DFT-PBEsol predicts that adsorbed atomic F on the (111) surface of Cu [Fm-3m] (unreconstructed, with the A step (close-packed, with a square microfacet), on the vicinal (557) surface with terraces 12.4 Å wide, one F per 7.6 Å of step) (remark: not checked against measurements) has a binding energy to the step (from its best terrace site to its best step site, positive if it gathers at steps) of 0.39 eV, a change in the step energy per length (on moving the F from the terrace to the step) of -51 meV/Å, a log10 of the ratio of its best step site's occupancy to its best terrace site's (dilute Boltzmann estimate at 25 °C) of 6.6, a log10 of the ratio of its best step site's occupancy to its best terrace site's (dilute Boltzmann estimate at 200 °C) of 4.1 and a log10 of the ratio of its best step site's occupancy to its best terrace site's (dilute Boltzmann estimate at 400 °C) of 2.9.
DFT-PBEsol gives a foreign Sn atom on the (0001) crystal face of ruthenium metal [No. 194] (stepped (01-19), unreconstructed, step type: A (close-packed, square microfacet), step sequence: alternating A/B, avg. terrace width: 10.5 Å, Sn line density: 1 per 8.1 Å of step) (remark: not checked against measurements) a binding energy to the step (from its best terrace site to its best step site, positive if it gathers at steps) of 0.39 eV, a change in the step energy per length (on moving the Sn from the terrace to the step) of -48 meV/Å, a log10 of the ratio of its best step site's occupancy to its best terrace site's (dilute Boltzmann estimate at 25 °C) of 6.6, a log10 of the ratio of its best step site's occupancy to its best terrace site's (dilute Boltzmann estimate at 200 °C) of 4.2 and a log10 of the ratio of its best step site's occupancy to its best terrace site's (dilute Boltzmann estimate at 400 °C) of 2.9.